{"compound": "HgMgS₃Zn", "space_group": "P3m1, #156", "method": "LDA", "remark": "doubtful: it includes the strain energy of another functional's geometry", "formation energy [eV atom⁻¹]": -0.85}
{"compound": "awaruite (FeNi₃)", "method": "MACE-MPA-0 (machine-learned potential)", "formation energy [eV atom⁻¹]": -0.09}
{"compound": "CuIn₃Y₄", "space_group": "Im3̄m, #229", "method": "SevenNet-l3i5 (machine-learned potential)", "formation energy [eV atom⁻¹]": -0.42}
{"compound": "S₅Se₂Sn₄Te", "system": "2D sheet", "method": "PBEsol", "formation energy [eV atom⁻¹]": -0.35}
{"compound": "As₂CaCoFe", "space_group": "I4̄m2, #119", "method": "PBE", "formation energy [eV atom⁻¹]": -0.54}
{"compound": "MoP₂", "space_group": "C2/m, #12", "method": "PBE", "formation energy [eV atom⁻¹]": -0.53}
{"compound": "Ni₂Pd", "space_group": "P3̄m1, #164", "method": "PBE", "formation energy [eV atom⁻¹]": 0.07}
{"compound": "B₂InN₃", "space_group": "R3̄c, #167", "method": "rev-vdW-DF2", "formation energy [eV atom⁻¹]": -0.61}
{"compound": "4H-SZn", "method": "MACE-MPA-0 (machine-learned potential)", "formation energy [eV atom⁻¹]": -0.81, "experiment": "SZn (β, F-43m): formation enthalpy -203 kJ/mol, or -1.05 eV/atom"}
{"compound": "Ga₈SSe₇", "space_group": "Cm, #8", "method": "PET-OMAD-S (machine-learned potential)", "remark": "doubtful: it includes the strain energy of another functional's geometry", "formation energy [eV atom⁻¹]": -0.56}
{"compound": "Al₃As₆GaIn₅Sb₃", "space_group": "P31m, #157", "method": "PET-OMAD-S (machine-learned potential)", "formation energy [eV atom⁻¹]": -0.18}
{"compound": "Ca₂MgPdZn", "space_group": "Imm2, #44", "method": "PBEsol", "formation energy [eV atom⁻¹]": -0.41}
{"compound": "Bi₂GeSb₂Te₇", "space_group": "P3m1, #156", "method": "PBE", "remark": "doubtful: it includes the strain energy of another functional's geometry", "formation energy [eV atom⁻¹]": -0.16}
{"compound": "CN₂Ta₃", "space_group": "Amm2, #38", "method": "PET-OMAD-S (machine-learned potential)", "formation energy [eV atom⁻¹]": -0.98}
{"compound": "GaInS₃", "space_group": "R3c, #161", "method": "PBEsol", "formation energy [eV atom⁻¹]": -0.57}
{"compound": "Ge₃LaRh", "space_group": "I4mm, #107", "method": "PET-OMAD-S (machine-learned potential)", "formation energy [eV atom⁻¹]": -0.81}